DFT results

Compound; Case; Functional; Remark; Nuclear quadrupole coupling constant C_Q of ⁶⁷Zn [MHz]
In-Ga-Zn oxide (amorphous, 1:2:1 metal atomic ratio); "Zn atom (bonded to 4 O; 3.03 Å from the defect) at interstitial H (charge +1; as a hydroxyl; nearest metals Ga at 2.5 Å, In at 2.7 Å, In at 3.0 Å, Zn at 3.0 Å and Ga at 3.1 Å)"; LAK on r²SCAN geometries; "such values missed their lab check; a learned potential made the glass; the sign means little, as η is near 1"; -19.2
a-InZnO (In:Zn = 5:1); "Zn atom (bonded to 4 O; 2.71 Å from the defect) at an O vacancy (charge 0; the missing O was bonded to 2 In and 1 Zn; nearest metals Zn at 1.7 Å, In at 2.1 Å, In at 2.5 Å, Zn at 2.7 Å and In at 3.0 Å)"; HSE06 on r²SCAN geometries; "such values missed their lab check; a learned potential made the glass; it may ionize in a larger cell; the sign means little, as η is near 1"; -20.5